rev-vdW-DF2 gives an ordered monolayer of the sulfonic acid C18H38O3S (R-SO3H → RSO3* + H*, R = octadecyl, H* on a surface anion) on clean (10-10) facet of AlN (2.59 × 10¹⁴ molecules/cm², 2 per cell) a number of gauche bonds in the tails of 0 per cell, a mean number of bonds to the surface of 2 per molecule and a mean bond length from the molecule's O to the surface's Al of 1.88 Å.
rev-vdW-DF2 predicts that an ordered monolayer of the aminosilane C16H37NSi (O-H* + R-SiMe2(NMe2) → O-SiMe2R* + HNMe2, R = dodecyl) on Si(111), with one OH on each top Si atom (3.13 molecules per nm², 2 per cell) (remark: includes a rearrangement of the surface) has a number of gauche bonds in the tails of 0 per cell, a mean number of bonds to the surface of 1 per molecule and a mean bond length from the molecule's Si to the surface's O of 1.68 Å.
rev-vdW-DF2 gives an ordered monolayer of the aminosilane C12H29NSi (O-H* + R-SiMe2(NMe2) → O-SiMe2R* + HNMe2, R = octyl) on hydroxylated monoclinic HfO2(001) with 7.6 bridging OH per nm² (2.53 × 10¹⁴ molecules/cm², 2 per cell) a number of gauche bonds in the tails of 1 per cell, a mean number of bonds to the surface of 1 per molecule and a mean bond length from the molecule's Si to the surface's O of 1.69 Å.
rev-vdW-DF2 predicts that an ordered monolayer of the phosphonic acid C10H6F17O3P (R-PO(OH)2 → RPO3H* + ½ H2, R = 1H,1H,2H,2H-perfluorodecyl) on pristine (0001) facet of Re (3.05 × 10¹⁴ molecules/cm², 1 per cell) has a number of gauche bonds in the tails of 0 per cell, a mean number of bonds to the surface of 3 per molecule and a mean bond length from the molecule's O to the surface's Re of 2.33 Å.